Crystal & System & Theory & Remark & Result \\
\hline
the gas-phase reaction GePhCl3 → GeCl3 + Ph & - & CCSD(T)//PBE0-D3(BJ) & not checked against measurements & bond dissociation enthalpy (BDE) at 298 K 374.8 kJ/mol \\
the gas-phase reaction WCl5(NEt2) → WCl5 + NEt2 & - & PBE0-D3(BJ) & not checked against measurements; spin-orbit coupling is treated only roughly & bond dissociation enthalpy (BDE) at 298 K 194.5 kJ/mol; reaction entropy change at 298 K, 1 bar 204 J/(mol K) \\
the gas-phase reaction TaCl4(NEt2) → TaCl3(NEt2) + Cl & - & CCSD(T)//PBE0-D3(BJ) & - & bond dissociation enthalpy (BDE) at 298 K 362.9 kJ/mol \\
the gas-phase reaction GeCl4(PMe3) → GeCl4 + PMe3 & - & r2SCAN-D4//PBE0-D3(BJ) & not checked against measurements & bond dissociation enthalpy (BDE) at 298 K 44.2 kJ/mol \\
gas-phase reaction GaCl2Br → GaClBr + Cl & - & ωB97M-V//PBE0-D3(BJ) & not checked against measurements & bond dissociation enthalpy (BDE) at 298 K 396.1 kJ/mol; reaction Gibbs energy, ΔrG, at T = 298 K and p = 1 bar 354 kJ/mol; reaction Gibbs energy, ΔrG, at T = 500 K and p = 1 bar 326 kJ/mol; reaction Gibbs energy, ΔrG, at T = 700 K and p = 1 bar 297 kJ/mol \\
gas-phase reaction GeH3Me → GeH3 + Me & - & ωB97M-V//PBE0-D3(BJ) & - & bond dissociation enthalpy (BDE) at 298 K 325.5 kJ/mol; reaction Gibbs energy, ΔrG, at T = 298 K and p = 1 bar 279 kJ/mol; reaction Gibbs energy, ΔrG, at T = 500 K and p = 1 bar 247 kJ/mol; reaction Gibbs energy, ΔrG, at T = 700 K and p = 1 bar 216 kJ/mol \\
gas-phase reaction RhCl(PF3)2 → RhCl(PF3) + PF3 & - & CCSD(T)//PBE0-D3(BJ) & not checked against measurements; spin-orbit coupling is treated only roughly; a ground state's spin is unsure & bond dissociation enthalpy (BDE) at 298 K 214.4 kJ/mol \\
gas-phase reaction V(CF3)Cl3 → VCl3 + CF3 & - & ωB97M(2)//PBE0-D3(BJ) & - & bond dissociation enthalpy (BDE) at 298 K 172.3 kJ/mol \\
gas-phase reaction Se(vinyl)2 → Se(vinyl) + vinyl & - & ωB97M(2)//PBE0-D3(BJ) & not checked against measurements & bond dissociation enthalpy (BDE) at 298 K 307.0 kJ/mol \\
gas-phase reaction BiMe2(SMe) → BiMe2 + SMe & - & ωB97M-V//PBE0-D3(BJ) & not checked against measurements & bond dissociation enthalpy (BDE) at 298 K 220.1 kJ/mol; reaction Gibbs energy, ΔrG, at T = 298 K and p = 1 bar 172 kJ/mol; reaction Gibbs energy, ΔrG, at T = 500 K and p = 1 bar 138 kJ/mol; reaction Gibbs energy, ΔrG, at T = 700 K and p = 1 bar 104 kJ/mol \\
the gas-phase reaction SbMe2(OSiMe3) → SbMe2 + OSiMe3 & - & r2SCAN-D4//PBE0-D3(BJ) & not checked against measurements & bond dissociation enthalpy (BDE) at 298 K 343.7 kJ/mol \\
gas-phase reaction P(OMe)3 → P(OMe)2 + OMe & - & r2SCAN-D4//PBE0-D3(BJ) & not checked against measurements & bond dissociation enthalpy (BDE) at 298 K 356.3 kJ/mol \\
the gas-phase reaction As(iPr)Cl2 → AsCl2 + iPr & - & r2SCAN-D4//PBE0-D3(BJ) & - & bond dissociation enthalpy (BDE) at 298 K 219.8 kJ/mol \\
gas-phase reaction Zr(SiH3)(OMe)3 → Zr(OMe)3 + SiH3 & - & PBE0-D3(BJ) & not checked against measurements & bond dissociation enthalpy (BDE) at 298 K 252.6 kJ/mol; reaction entropy change at 298 K, 1 bar 161 J/(mol K) \\
gas-phase reaction ScCl3(PH3) → ScCl3 + PH3 & - & CCSD(T)//PBE0-D3(BJ) & not checked against measurements & bond dissociation enthalpy (BDE) at 298 K 93.1 kJ/mol \\
gas-phase reaction Pd(mmp)2 → Pd(mmp) + mmp & mmp: 1-methoxy-2-methyl-2-propoxo & r2SCAN-D4//PBE0-D3(BJ) & not checked against measurements & bond dissociation enthalpy (BDE) at 298 K 322.1 kJ/mol \\